NdRuO$_3$ perovskite | DFT-r2SCAN | G-modulus: 68 GPa | Young's modulus: 184 GPa
CaMgAl$_4$O$_8$ (P2$_1$/m) | HSE06, of the electrons alone, at long wavelengths | birefringence Δn: 0.005 | index of refraction: 1.781
Ni$_2$Mn$_2$Th$_5$N$_9$ (I4/mmm) | r²SCAN+rVV10 | calculated band gap E$_g$: 0.00 eV
Rb$_2$GeCl$_4$ (Pnma), (103) facet | r²SCAN+rVV10 | specific surface energy: 0.22 J m-2
Ca6Y4CoNi15GaSi3 (P-1) | DFT-r2SCAN | G-modulus: 46 GPa | Young's modulus: 119 GPa
NaLiO (P6$_3$/mmc) | DFT-r2SCAN | average volume per atom: 10.3 Å3/atom
La4Ga6O15 (Ima2), (100) surface | DFT-r2SCAN | specific surface energy: 1.26 J m-2
alpha-B2O3 (P3121) | DFT-r2SCAN | enthalpy of formation: -2.54 eV atom⁻¹; vs observed: formation enthalpy -2.6398 eV/atom (hexagonal, 298 K)